Simulation summary

Task: estimate the scalar-relativistic Hartree-Fock result for a free pair of neutral beryllium and silicon atoms (vs. Ecm, classical scattering on the repulsive part of V(r), lowest state found) (remark: not checked against measurements).
Answer: transport cross section at 100 eV 1.62 Å², transport cross section at 300 eV 0.763 Å², transport cross section at 1000 eV 0.287 Å² and transport cross section at 3000 eV 0.0902 Å²

Task: estimate the scalar-relativistic Hartree-Fock result for a free pair of neutral fluorine and calcium atoms (vs. Ecm, classical scattering on the repulsive part of V(r), lowest state found) (remark: not checked against measurements).
Answer: transport cross section at 100 eV 2.26 Å², transport cross section at 300 eV 1.29 Å², transport cross section at 1000 eV 0.609 Å² and transport cross section at 3000 eV 0.244 Å²

Q: What does scalar-relativistic ωB97M-V give for a free pair of neutral cadmium and lanthanum atoms (vs. Ecm, classical scattering on the repulsive part of V(r), lowest state found) (remark: not checked against measurements)?
A: The transport cross section at 100 eV is 5.61 Å², the transport cross section at 300 eV is 3.58 Å², the transport cross section at 1000 eV is 2.06 Å² and the transport cross section at 3000 eV is 1.11 Å².

Task: estimate the scalar-relativistic Hartree-Fock result for a free pair of neutral manganese and tin atoms (vs. Ecm, classical scattering on the repulsive part of V(r), lowest state found) (remark: not checked against measurements).
Answer: transport cross section at 100 eV 4.70 Å², transport cross section at 300 eV 2.82 Å², transport cross section at 1000 eV 1.46 Å² and transport cross section at 3000 eV 0.771 Å²

Task: estimate the scalar-relativistic r2SCAN result for a free pair of neutral boron and carbon atoms (vs. Ecm, classical scattering on the repulsive part of V(r), lowest state found) (remark: not checked against measurements).
Answer: transport cross section at 100 eV 1.05 Å², transport cross section at 300 eV 0.449 Å², transport cross section at 1000 eV 0.155 Å² and transport cross section at 3000 eV 0.0468 Å²

Q: What does scalar-relativistic LDA give for a free pair of neutral silicon and tin atoms (vs. Ecm, classical scattering on the repulsive part of V(r), lowest state found) (remark: not checked against measurements; the basis may hold a barely bound electron too tightly)?
A: The transport cross section at 3000 eV is 0.581 Å².

Q: What does scalar-relativistic LDA give for a free pair of neutral neon and cobalt atoms (vs. Ecm, classical scattering on the repulsive part of V(r), lowest state found) (remark: not checked against measurements)?
A: The transport cross section at 100 eV is 2.47 Å², the transport cross section at 300 eV is 1.39 Å², the transport cross section at 1000 eV is 0.665 Å² and the transport cross section at 3000 eV is 0.308 Å².

Q: What does scalar-relativistic ωB97M-V give for a free pair of neutral boron and zinc atoms (vs. Ecm, classical scattering on the repulsive part of V(r), lowest state found) (remark: not checked against measurements)?
A: The transport cross section at 100 eV is 1.92 Å², the transport cross section at 300 eV is 1.05 Å², the transport cross section at 1000 eV is 0.472 Å² and the transport cross section at 3000 eV is 0.189 Å².

Q: What does scalar-relativistic ωB97M-V give for a free pair of neutral niobium and cadmium atoms (vs. Ecm, classical scattering on the repulsive part of V(r), lowest state found) (remark: not checked against measurements)?
A: The transport cross section at 100 eV is 5.07 Å², the transport cross section at 300 eV is 3.19 Å², the transport cross section at 1000 eV is 1.82 Å² and the transport cross section at 3000 eV is 0.982 Å².

Q: What does scalar-relativistic LDA give for a free pair of neutral oxygen and thallium atoms (vs. Ecm, classical scattering on the repulsive part of V(r), lowest state found) (remark: not checked against measurements)?
A: The transport cross section at 100 eV is 3.19 Å², the transport cross section at 300 eV is 1.95 Å², the transport cross section at 1000 eV is 1.01 Å² and the transport cross section at 3000 eV is 0.487 Å².

Task: estimate the scalar-relativistic MP2 result for a free pair of neutral selenium and zirconium atoms (vs. Ecm, classical scattering on the repulsive part of V(r), lowest state found) (remark: not checked against measurements; less sure, as one determinant describes the pair poorly).
Answer: transport cross section at 100 eV 4.66 Å², transport cross section at 300 eV 2.86 Å², transport cross section at 1000 eV 1.50 Å² and transport cross section at 3000 eV 0.803 Å²

Task: estimate the scalar-relativistic r2SCAN result for a free pair of neutral antimony and gold atoms (vs. Ecm, classical scattering on the repulsive part of V(r), lowest state found) (remark: not checked against measurements).
Answer: transport cross section at 100 eV 5.76 Å², transport cross section at 300 eV 3.85 Å², transport cross section at 1000 eV 2.22 Å² and transport cross section at 3000 eV 1.25 Å²

Q: What does scalar-relativistic CCSD(T) give for a free pair of neutral niobium and cesium atoms (vs. Ecm, classical scattering on the repulsive part of V(r), lowest state found) (remark: not checked against measurements; less sure, as one determinant describes the pair poorly)?
A: The transport cross section at 100 eV is 5.83 Å², the transport cross section at 300 eV is 3.65 Å², the transport cross section at 1000 eV is 1.96 Å² and the transport cross section at 3000 eV is 1.05 Å².

Task: estimate the scalar-relativistic CCSD(T) result for a free pair of neutral silver and barium atoms (vs. Ecm, classical scattering on the repulsive part of V(r), lowest state found) (remark: not checked against measurements; less sure, as one determinant describes the pair poorly).
Answer: transport cross section at 100 eV 5.45 Å², transport cross section at 300 eV 3.57 Å², transport cross section at 1000 eV 2.06 Å² and transport cross section at 3000 eV 1.11 Å²

Q: What does scalar-relativistic CCSD(T) give for a free pair of neutral fluorine and silicon atoms (vs. Ecm, classical scattering on the repulsive part of V(r), lowest state found) (remark: not checked against measurements)?
A: The transport cross section at 100 eV is 2.08 Å², the transport cross section at 300 eV is 1.17 Å², the transport cross section at 1000 eV is 0.478 Å² and the transport cross section at 3000 eV is 0.191 Å².

Task: estimate the scalar-relativistic ωB97M-V result for a free pair of neutral krypton and iridium atoms (vs. Ecm, classical scattering on the repulsive part of V(r), lowest state found) (remark: not checked against measurements).
Answer: transport cross section at 100 eV 4.97 Å², transport cross section at 300 eV 3.25 Å², transport cross section at 1000 eV 1.86 Å² and transport cross section at 3000 eV 1.02 Å²